compound & case & functional & O-H bond length of the most positive H [Å] & zero-point energy [kJ/mol] & coordination number of Sc \\
\hline
[Sc(C5H7O2)(OH)(H2O)3]⁺ dissolved in water & octahedral, singlet, ligand bound by 2 carbonyl O; ligand, in any protonation state: acetylacetonate & B3LYP-D4/C-PCM with no outer waters & 0.971 & 511.8 & 6 \\